tr6-CaSi2 was studied in DFT-HSE06 (remark: not checked against measurements), where its ballistic conductance per area (across the (0001) plane) equals 0.0940 ×10¹⁵ S/m², its ballistic conductance per area (across the (10-10) plane) equals 0.166 ×10¹⁵ S/m², its ballistic conductance per area (across the (11-20) plane) equals 0.165 ×10¹⁵ S/m², its ballistic conductance per area (across the (10-11) plane) equals 0.167 ×10¹⁵ S/m² and its ballistic conductance per area (mean over all planes) equals 0.152 ×10¹⁵ S/m².
Mg2Cu [Fddd] (with a the shortest axis and c the longest) was studied in LAK (remark: not checked against measurements), where its ballistic conductance per area (across the (111) plane) equals 0.552 ×10¹⁵ S/m² and its ballistic conductance per area (mean over all planes) equals 0.522 ×10¹⁵ S/m².
YVB4 [Pbam, no. 55] (r2SCAN structure, axes c < a < b) was studied in DFT-r2SCAN, where its ballistic conductance per area (across the (111) plane) equals 0.192 ×10¹⁵ S/m².
Within DFT-r2SCAN, B33 ZrAl (r2SCAN structure, axes a < c < b) is found to have a ballistic conductance per area (across the (001) plane) of 0.411 ×10¹⁵ S/m², a ballistic conductance per area (across the (100) plane) of 0.815 ×10¹⁵ S/m², a ballistic conductance per area (across the (010) plane) of 0.402 ×10¹⁵ S/m², a ballistic conductance per area (across the (110) plane) of 0.790 ×10¹⁵ S/m², a ballistic conductance per area (across the (101) plane) of 0.713 ×10¹⁵ S/m² and a ballistic conductance per area (across the (011) plane) of 0.411 ×10¹⁵ S/m².
CaCu5-type SrCu5 was studied in DFT-r2SCAN (remark: not checked against measurements), where its ballistic conductance per area (across the (0001) plane) equals 0.851 ×10¹⁵ S/m², its ballistic conductance per area (across the (10-10) plane) equals 0.560 ×10¹⁵ S/m², its ballistic conductance per area (across the (11-20) plane) equals 0.584 ×10¹⁵ S/m², its ballistic conductance per area (across the (10-11) plane) equals 0.793 ×10¹⁵ S/m² and its ballistic conductance per area (mean over all planes) equals 0.698 ×10¹⁵ S/m².
LaCu2Ge2 [I4/mmm, no. 139] (r2SCAN structure) was studied in LAK, where its ballistic conductance per area (across the (001) plane) equals 0.498 ×10¹⁵ S/m², its ballistic conductance per area (across the (100) plane) equals 0.457 ×10¹⁵ S/m², its ballistic conductance per area (across the (110) plane) equals 0.435 ×10¹⁵ S/m², its ballistic conductance per area (across the (101) plane) equals 0.471 ×10¹⁵ S/m² and its ballistic conductance per area (across the (111) plane) equals 0.448 ×10¹⁵ S/m².
Within DFT-r2SCAN, MnP-type RhSi (remark: not checked against measurements) is found to have a ballistic conductance per area (across the (001) plane) of 0.242 ×10¹⁵ S/m², a ballistic conductance per area (across the (100) plane) of 0.118 ×10¹⁵ S/m², a ballistic conductance per area (across the (010) plane) of 0.379 ×10¹⁵ S/m², a ballistic conductance per area (across the (110) plane) of 0.334 ×10¹⁵ S/m², a ballistic conductance per area (across the (101) plane) of 0.180 ×10¹⁵ S/m² and a ballistic conductance per area (across the (011) plane) of 0.360 ×10¹⁵ S/m².
Within DFT-HSE06, LiSr2Ge3 [Fmmm, no. 69] (r2SCAN structure, axes a < b < c) is found to have a ballistic conductance per area (across the (111) plane) of 0.0859 ×10¹⁵ S/m².
Within DFT-PBEsol, Au2InGa2 [P63/mmc, no. 194] (r2SCAN structure) is found to have a ballistic conductance per area (across the (0001) plane) of 0.491 ×10¹⁵ S/m², a ballistic conductance per area (across the (10-10) plane) of 0.682 ×10¹⁵ S/m², a ballistic conductance per area (across the (11-20) plane) of 0.694 ×10¹⁵ S/m² and a ballistic conductance per area (across the (10-11) plane) of 0.672 ×10¹⁵ S/m².
Within LAK, HfAuGa [P-6m2, no. 187] (r2SCAN structure) is found to have a ballistic conductance per area (across the (0001) plane) of 0.185 ×10¹⁵ S/m², a ballistic conductance per area (across the (10-10) plane) of 0.174 ×10¹⁵ S/m², a ballistic conductance per area (across the (11-20) plane) of 0.176 ×10¹⁵ S/m² and a ballistic conductance per area (across the (10-11) plane) of 0.183 ×10¹⁵ S/m².
Within LAK, hexagonal ScRuSi (r2SCAN structure) is found to have a ballistic conductance per area (across the (0001) plane) of 0.377 ×10¹⁵ S/m², a ballistic conductance per area (across the (10-10) plane) of 0.0730 ×10¹⁵ S/m², a ballistic conductance per area (across the (11-20) plane) of 0.0721 ×10¹⁵ S/m² and a ballistic conductance per area (across the (10-11) plane) of 0.328 ×10¹⁵ S/m².
Within DFT-PBEsol, RhSb [Pnma] (r2SCAN structure, axes b < a < c) is found to have a ballistic conductance per area (across the (001) plane) of 0.357 ×10¹⁵ S/m², a ballistic conductance per area (across the (100) plane) of 0.313 ×10¹⁵ S/m², a ballistic conductance per area (across the (010) plane) of 0.370 ×10¹⁵ S/m², a ballistic conductance per area (across the (110) plane) of 0.367 ×10¹⁵ S/m², a ballistic conductance per area (across the (101) plane) of 0.353 ×10¹⁵ S/m² and a ballistic conductance per area (across the (011) plane) of 0.378 ×10¹⁵ S/m².
LaIr2As2 [P4/nmm, no. 129] (r2SCAN structure) was studied in DFT-HSE06, where its ballistic conductance per area (across the (001) plane) equals 0.240 ×10¹⁵ S/m², its ballistic conductance per area (across the (100) plane) equals 0.396 ×10¹⁵ S/m², its ballistic conductance per area (across the (110) plane) equals 0.381 ×10¹⁵ S/m², its ballistic conductance per area (across the (101) plane) equals 0.383 ×10¹⁵ S/m² and its ballistic conductance per area (across the (111) plane) equals 0.373 ×10¹⁵ S/m².
Within DFT-r2SCAN, Pd3Tl2Se2 [R-3m, no. 166] (r2SCAN structure) is found to have a ballistic conductance per area (across the (0001) plane) of 0.327 ×10¹⁵ S/m², a ballistic conductance per area (across the (10-10) plane) of 0.341 ×10¹⁵ S/m², a ballistic conductance per area (across the (11-20) plane) of 0.345 ×10¹⁵ S/m² and a ballistic conductance per area (across the (10-11) plane) of 0.325 ×10¹⁵ S/m².
TiCuGe [Pnma, no. 62] (r2SCAN structure, axes b < a < c) was studied in DFT-PBEsol, where its ballistic conductance per area (across the (001) plane) equals 0.322 ×10¹⁵ S/m², its ballistic conductance per area (across the (100) plane) equals 0.490 ×10¹⁵ S/m², its ballistic conductance per area (across the (010) plane) equals 0.317 ×10¹⁵ S/m², its ballistic conductance per area (across the (110) plane) equals 0.363 ×10¹⁵ S/m², its ballistic conductance per area (across the (101) plane) equals 0.448 ×10¹⁵ S/m² and its ballistic conductance per area (across the (011) plane) equals 0.320 ×10¹⁵ S/m².
Within DFT-HSE06, Sc3Cu4Si4 [Immm, no. 71] (r2SCAN structure, axes a < b < c) is found to have a ballistic conductance per area (across the (001) plane) of 0.180 ×10¹⁵ S/m², a ballistic conductance per area (across the (100) plane) of 0.307 ×10¹⁵ S/m², a ballistic conductance per area (across the (010) plane) of 0.262 ×10¹⁵ S/m², a ballistic conductance per area (across the (110) plane) of 0.313 ×10¹⁵ S/m², a ballistic conductance per area (across the (101) plane) of 0.299 ×10¹⁵ S/m² and a ballistic conductance per area (across the (011) plane) of 0.258 ×10¹⁵ S/m².